{"compound": "La2YIn3Te6", "space_group": "C2/m, No. 12", "method": "HSE06", "calculated bandgap energy [eV]": 0.69}
{"compound": "RaCoTeO6", "space_group": "P312, No. 149", "system": "neutral interstitial oxygen, 27-atom cell, from the pure elements", "method": "mBEEF", "remark": "doubtful: it includes the strain energy of another functional's geometry", "ΔEf [eV]": 2.23}